Simulation summary

compound & space group & method & remark & highest-frequency Γ mode without LO–TO splitting [1/cm] \\
\hline
Ra$_2$AuO$_3$ & No. 71 & DFT (PBEsol) & without LO-TO splitting & 485 \\